Ti<sub>2</sub>ZnSn in I-4m2 by PBEsol → direction-averaged ρλ 26.44 10⁻¹⁶ Ω m², in-plane ρλ product 31.36 10⁻¹⁶ Ω m², ρλ along the c-axis 20.13 10⁻¹⁶ Ω m², Voigt-Reuss-Hill Poisson ratio ν<sub>VRH</sub> 0.347
RuPdSi<sub>2</sub> in P4/mmm by PBEsol → direction-averaged ρλ 11.02 10⁻¹⁶ Ω m², in-plane ρλ product 11.24 10⁻¹⁶ Ω m², ρλ along the c-axis 10.60 10⁻¹⁶ Ω m², Voigt-Reuss-Hill Poisson ratio ν<sub>VRH</sub> 0.378, polycrystalline longitudinal sound velocity 5.932 km/s, polycrystalline transverse sound velocity 2.626 km/s
Hf<sub>2</sub>TiAl in P4/mmm by PBEsol → direction-averaged ρλ 13.38 10⁻¹⁶ Ω m², in-plane ρλ product 13.08 10⁻¹⁶ Ω m², ρλ along the c-axis 14.03 10⁻¹⁶ Ω m², Voigt-Reuss-Hill Poisson ratio ν<sub>VRH</sub> 0.253, polycrystalline longitudinal sound velocity 4.633 km/s, polycrystalline transverse sound velocity 2.664 km/s
LaAgZn<sub>2</sub> in F-43m by PBEsol → direction-averaged ρλ 20.22 10⁻¹⁶ Ω m²
AuCuCoSn in P3m1 by PBEsol → direction-averaged ρλ 12.71 10⁻¹⁶ Ω m², in-plane ρλ product 11.74 10⁻¹⁶ Ω m², ρλ along the c-axis 15.25 10⁻¹⁶ Ω m², Voigt-Reuss-Hill Poisson ratio ν<sub>VRH</sub> 0.431, polycrystalline longitudinal sound velocity 3.604 km/s, polycrystalline transverse sound velocity 1.254 km/s
TiCu<sub>2</sub>Sb in P4/mmm by PBEsol → direction-averaged ρλ 13.34 10⁻¹⁶ Ω m², in-plane ρλ product 11.40 10⁻¹⁶ Ω m², ρλ along the c-axis 20.27 10⁻¹⁶ Ω m², Voigt-Reuss-Hill Poisson ratio ν<sub>VRH</sub> 0.292, polycrystalline longitudinal sound velocity 5.183 km/s, polycrystalline transverse sound velocity 2.809 km/s
Zr2InS in R3m by PBEsol → direction-averaged ρλ 16.88 10⁻¹⁶ Ω m², in-plane ρλ product 13.24 10⁻¹⁶ Ω m², ρλ along the c-axis 37.50 10⁻¹⁶ Ω m², Voigt-Reuss-Hill Poisson ratio ν<sub>VRH</sub> 0.288, polycrystalline longitudinal sound velocity 5.213 km/s, polycrystalline transverse sound velocity 2.843 km/s
MgSc<sub>2</sub>Cd in P4/mmm by PBEsol → direction-averaged ρλ 14.06 10⁻¹⁶ Ω m², in-plane ρλ product 17.95 10⁻¹⁶ Ω m², ρλ along the c-axis 9.808 10⁻¹⁶ Ω m², Voigt-Reuss-Hill Poisson ratio ν<sub>VRH</sub> 0.273, polycrystalline longitudinal sound velocity 4.965 km/s, polycrystalline transverse sound velocity 2.774 km/s
Ti2CAs in R-3m by PBEsol → direction-averaged ρλ 9.108 10⁻¹⁶ Ω m², in-plane ρλ product 7.575 10⁻¹⁶ Ω m², ΔE (vs. P63/mmc phase) 98.23 meV atom⁻¹, Voigt-Reuss-Hill Poisson ratio ν<sub>VRH</sub> 0.377, polycrystalline longitudinal sound velocity 6.352 km/s, polycrystalline transverse sound velocity 2.823 km/s
LaYSeS in R3m by PBEsol → direction-averaged ρλ 20.16 10⁻¹⁶ Ω m², in-plane ρλ product 16.70 10⁻¹⁶ Ω m², ρλ along the c-axis 34.48 10⁻¹⁶ Ω m², Voigt-Reuss-Hill Poisson ratio ν<sub>VRH</sub> 0.297, polycrystalline longitudinal sound velocity 4.871 km/s, polycrystalline transverse sound velocity 2.619 km/s
VAu in P4/nmm, on the lattice of TiAu by PBEsol → direction-averaged ρλ 10.59 10⁻¹⁶ Ω m², in-plane ρλ product 8.965 10⁻¹⁶ Ω m², ρλ along the c-axis 16.58 10⁻¹⁶ Ω m²
VMo in P4/nmm, 2 + 2 superlattice by PBEsol → direction-averaged ρλ 6.268 10⁻¹⁶ Ω m², in-plane ρλ product 6.035 10⁻¹⁶ Ω m², ρλ along the c-axis 6.794 10⁻¹⁶ Ω m², Voigt-Reuss-Hill Poisson ratio ν<sub>VRH</sub> 0.336, polycrystalline longitudinal sound velocity 6.413 km/s, polycrystalline transverse sound velocity 3.188 km/s
Rh3Sb in I4/mmm by PBEsol → direction-averaged ρλ 8.723 10⁻¹⁶ Ω m², in-plane ρλ product 7.967 10⁻¹⁶ Ω m², ρλ along the c-axis 10.77 10⁻¹⁶ Ω m², Voigt-Reuss-Hill Poisson ratio ν<sub>VRH</sub> 0.357, polycrystalline longitudinal sound velocity 5.277 km/s, polycrystalline transverse sound velocity 2.489 km/s
HfTiBS in R3m by PBEsol → direction-averaged ρλ 14.86 10⁻¹⁶ Ω m², in-plane ρλ product 11.47 10⁻¹⁶ Ω m², ρλ along the c-axis 36.33 10⁻¹⁶ Ω m², Voigt-Reuss-Hill Poisson ratio ν<sub>VRH</sub> 0.209, polycrystalline longitudinal sound velocity 6.279 km/s, polycrystalline transverse sound velocity 3.809 km/s
TaTiZnGa in I-4m2 by PBEsol → direction-averaged ρλ 11.18 10⁻¹⁶ Ω m², in-plane ρλ product 9.090 10⁻¹⁶ Ω m², ρλ along the c-axis 20.73 10⁻¹⁶ Ω m², Voigt-Reuss-Hill Poisson ratio ν<sub>VRH</sub> 0.300, polycrystalline longitudinal sound velocity 4.984 km/s, polycrystalline transverse sound velocity 2.665 km/s
TiMoN in P4/mmm by PBEsol → direction-averaged ρλ 5.990 10⁻¹⁶ Ω m², in-plane ρλ product 5.415 10⁻¹⁶ Ω m², ρλ along the c-axis 7.606 10⁻¹⁶ Ω m², Voigt-Reuss-Hill Poisson ratio ν<sub>VRH</sub> 0.334, polycrystalline longitudinal sound velocity 7.460 km/s, polycrystalline transverse sound velocity 3.727 km/s
Ca<sub>2</sub>AuCu in P4/mmm by PBEsol → direction-averaged ρλ 9.091 10⁻¹⁶ Ω m², in-plane ρλ product 9.110 10⁻¹⁶ Ω m², ρλ along the c-axis 9.051 10⁻¹⁶ Ω m², Voigt-Reuss-Hill Poisson ratio ν<sub>VRH</sub> 0.305, polycrystalline longitudinal sound velocity 3.557 km/s, polycrystalline transverse sound velocity 1.884 km/s
SrPdP in P-6m2 by PBEsol → direction-averaged ρλ 15.07 10⁻¹⁶ Ω m², in-plane ρλ product 10.87 10⁻¹⁶ Ω m², ρλ along the c-axis 66.47 10⁻¹⁶ Ω m², Voigt-Reuss-Hill Poisson ratio ν<sub>VRH</sub> 0.313, polycrystalline longitudinal sound velocity 4.730 km/s, polycrystalline transverse sound velocity 2.466 km/s
WNbGe<sub>2</sub> in P-6m2 by PBEsol → direction-averaged ρλ 11.74 10⁻¹⁶ Ω m², in-plane ρλ product 11.13 10⁻¹⁶ Ω m², ρλ along the c-axis 13.20 10⁻¹⁶ Ω m², Voigt-Reuss-Hill Poisson ratio ν<sub>VRH</sub> 0.367
Ba<sub>2</sub>Ag in I4/mmm by PBEsol → direction-averaged ρλ 19.58 10⁻¹⁶ Ω m², in-plane ρλ product 17.80 10⁻¹⁶ Ω m², ρλ along the c-axis 24.46 10⁻¹⁶ Ω m², Voigt-Reuss-Hill Poisson ratio ν<sub>VRH</sub> 0.252, polycrystalline longitudinal sound velocity 2.435 km/s, polycrystalline transverse sound velocity 1.403 km/s
SrCu<sub>3</sub> in R-3m by PBEsol → direction-averaged ρλ 13.72 10⁻¹⁶ Ω m², in-plane ρλ product 10.71 10⁻¹⁶ Ω m², ρλ along the c-axis 31.28 10⁻¹⁶ Ω m², Voigt-Reuss-Hill Poisson ratio ν<sub>VRH</sub> 0.307, polycrystalline longitudinal sound velocity 4.058 km/s, polycrystalline transverse sound velocity 2.142 km/s
TiCu2Ge in P4/mmm by PBEsol → direction-averaged ρλ 11.74 10⁻¹⁶ Ω m², in-plane ρλ product 11.38 10⁻¹⁶ Ω m², ρλ along the c-axis 12.54 10⁻¹⁶ Ω m², Voigt-Reuss-Hill Poisson ratio ν<sub>VRH</sub> 0.310, polycrystalline longitudinal sound velocity 5.509 km/s, polycrystalline transverse sound velocity 2.889 km/s
IrRh2Pt in I-4m2 by PBEsol → direction-averaged ρλ 4.333 10⁻¹⁶ Ω m², in-plane ρλ product 4.104 10⁻¹⁶ Ω m², Voigt-Reuss-Hill Poisson ratio ν<sub>VRH</sub> 0.272, polycrystalline longitudinal sound velocity 5.569 km/s, polycrystalline transverse sound velocity 3.115 km/s, Debye temperature derived from elastic moduli 428.4 K
RuNiIr in I4mm by PBEsol → direction-averaged ρλ 4.731 10⁻¹⁶ Ω m², in-plane ρλ product 4.142 10⁻¹⁶ Ω m², ρλ along the c-axis 6.611 10⁻¹⁶ Ω m², Voigt-Reuss-Hill Poisson ratio ν<sub>VRH</sub> 0.270, polycrystalline longitudinal sound velocity 5.865 km/s, polycrystalline transverse sound velocity 3.295 km/s
WIr<sub>2</sub>In in P4/mmm by PBEsol → direction-averaged ρλ 9.051 10⁻¹⁶ Ω m², in-plane ρλ product 9.063 10⁻¹⁶ Ω m², ρλ along the c-axis 9.028 10⁻¹⁶ Ω m², Voigt-Reuss-Hill Poisson ratio ν<sub>VRH</sub> 0.301, polycrystalline longitudinal sound velocity 4.752 km/s, polycrystalline transverse sound velocity 2.536 km/s
TaVGe in I4/mmm by PBEsol → direction-averaged ρλ 14.01 10⁻¹⁶ Ω m², in-plane ρλ product 14.47 10⁻¹⁶ Ω m², ρλ along the c-axis 13.18 10⁻¹⁶ Ω m², ΔE (vs. P4/nmm phase) 12.70 meV atom⁻¹, Voigt-Reuss-Hill Poisson ratio ν<sub>VRH</sub> 0.339
NbCu2Ag in P4/mmm by PBEsol → direction-averaged ρλ 8.425 10⁻¹⁶ Ω m², in-plane ρλ product 7.054 10⁻¹⁶ Ω m², ρλ along the c-axis 13.78 10⁻¹⁶ Ω m², Voigt-Reuss-Hill Poisson ratio ν<sub>VRH</sub> 0.359, polycrystalline longitudinal sound velocity 4.812 km/s, polycrystalline transverse sound velocity 2.254 km/s
LuTaC<sub>2</sub> in R-3m by PBEsol → direction-averaged ρλ 27.03 10⁻¹⁶ Ω m², in-plane ρλ product 29.42 10⁻¹⁶ Ω m², ρλ along the c-axis 23.26 10⁻¹⁶ Ω m², Voigt-Reuss-Hill Poisson ratio ν<sub>VRH</sub> 0.197, polycrystalline longitudinal sound velocity 6.043 km/s, polycrystalline transverse sound velocity 3.712 km/s
HfTi<sub>2</sub>Ru in P4/mmm by PBEsol → direction-averaged ρλ 9.332 10⁻¹⁶ Ω m², in-plane ρλ product 8.168 10⁻¹⁶ Ω m², ρλ along the c-axis 13.05 10⁻¹⁶ Ω m², Voigt-Reuss-Hill Poisson ratio ν<sub>VRH</sub> 0.288, polycrystalline longitudinal sound velocity 5.144 km/s, polycrystalline transverse sound velocity 2.807 km/s